At the PW91 level, palladium shows a density of states within about 0.2 eV of the Fermi level of 2.182 states/eV per atom and a mean Fermi velocity of 2.837 10⁵ m/s.

According to GLLB-SC, a freestanding sheet of S4 Sn1 Zr1 has a mean electron mass of 0.34 m_e.

According to SevenNet-0 (machine-learned potential), monoclinic Bi3 N8 V3 (Pm) (+1.2% uniaxial deformation along [100]) (remark: doubtful: it relaxed to a cell whose proportions differ from the given one's by over 8%) has a volume of 17.1 Å³/atom.

At the DFT (PBE) level, orthorhombic Ge5 Si3 Sn2 (Imm2) (-2% equibiaxial strain in (001)) shows an energy relative to the unstrained cell of 7.405 meV/atom and a mean in-plane stress, positive in tension of -2.377 GPa.